DFT results

- low-density a-InGaZnO$_{4}$ (ρ = 5.24 g/cm³), O atom (bonded to 2 Ga and 1 Zn; 2.67 Å from the defect) at an O vacancy holding one H (charge +1; as H on metal; the missing O was bonded to 1 In and 2 Zn; nearest metals Zn at 1.8 Å, In at 2.2 Å, Zn at 2.9 Å, Ga at 3.1 Å and Ga at 3.2 Å): r2SCAN meta-GGA (remark: such values missed their lab check; a learned potential made the glass) C_Q(¹⁷O) -4.62 MHz, η (EFG) 0.41